| crystal | symmetry | system | measured | functional | remark | computed energy gap [eV] |
|---|---|---|---|---|---|---|
| SbAlO3 | R3m, no. 160 | - | - | SCAN0 | - | 5.25 |
| CeIrGa3 | Fmm2 | - | - | HISS | - | 0.00 |
| YTi3 | P6_3/mmc, no. 194 | on the lattice of YZr3 | - | HISS | - | 0.00 |
| Na3PS3 | R3m, no. 160 | - | - | GW (G0W0 from LDA) | - | 3.87 |
| Ag2HgSnS4 | I-42m, no. 121 | - | Ag2HgSnS4 (wurtzite-stannite, Pmn21): band gap 1.32 eV | HSEsol | - | 0.86 |
| SrAlGaSe4 | Ama2, no. 40 | - | - | r2SCAN | - | 2.85 |
| Zn4SnTe5 | I4/mmm, no. 139 | - | - | HSE06 | - | 0.00 |
| Sr2PtGe | Amm2, no. 38 | - | - | HSE06 | - | 0.00 |
| Hf3CuAl3Si2 | P-62m, no. 189 | - | - | HISS | - | 0.00 |
| RhAu | I41/amd | - | - | HISS | - | 0.00 |
| silicon(IV) oxide | Pna2_1, no. 33 | - | SiO2 (phase not stated): band gap 9.0 eV (300 K) | PBEsol | - | 5.69 |
| Rb2Au2Se3S | Amm2 | - | - | r²SCAN+SOC | - | 1.15 |
| MoV3C4 | Pmm2 | - | - | r2SCAN | - | 0.00 |
| B2 potassium hydride | - | +2.4% biaxial strain in the (001) plane | - | optPBE-vdW | - | 2.34 |
| WZnAl2 | I4/mmm, no. 139 | - | - | HSE06 | - | 0.00 |
| Cd2Hg2ZnTe5 | R3m | - | - | HSE06 | - | 0.67 |
| digallium tetraiodide | C2/m, no. 12 | - | - | r²SCAN+D3(BJ) | doubtful: it relaxed to a cell whose proportions differ from the given one's by over 8% | 1.89 |
| TiPdSi | Pnma | - | - | LDA | - | 0.00 |
| Ba3Mg2Cu2P4 | P-3m1, no. 164 | - | - | WC | doubtful: the gap is so narrow that the bands may be crossed or inverted | 0.12 |
| SrMg2S3 | P-3m1, no. 164 | - | - | HSE06 | - | 3.51 |
| LaAuPd2 | R3m, no. 160 | on the lattice of LaAuCu2 | - | HSE06 | - | 0.00 |
| Ba2AgP | R-3m, no. 166 | on the lattice of Ba2AgAs | - | HSE06 | - | 1.40 |
| MgYSn2 | P4/mmm | +0.75% shear strain between [001] and [110] | - | HSE06 | - | 0.00 |
| CuBiO4 | I-4, no. 82 | - | - | r²SCANh | - | 1.35 |
| Al4NP2As | Pmm2 | -1% uniaxial strain along [001] | - | HSE06 | - | 1.63 |
| BaMgZnGa2 | I-4m2, no. 119 | +1% uniaxial strain along [110] | - | r²SCAN+D3(BJ) | - | 0.00 |
| ordered Al0.25In0.75P0.5As0.25Sb0.25 | P1, no. 1 | -1% uniaxial strain along [010] | - | HSE06 | - | 1.22 |
| MoCo5 | P-62m, no. 189 | - | - | AM05 | - | 0.00 |
| GaPbIO6 | P312, no. 149 | +1% biaxial strain in the (0001) plane | - | HSE06 | - | 2.95 |
| Zr2In | I4/mmm, no. 139 | - | - | HSE06 | - | 0.00 |
| V6WSn | Pm-3 | on the lattice of V6WGe | - | HSE12 | - | 0.00 |
| SrZnOTe | P6_3mc, no. 186 | - | - | DD-RSH-CAM | - | 3.29 |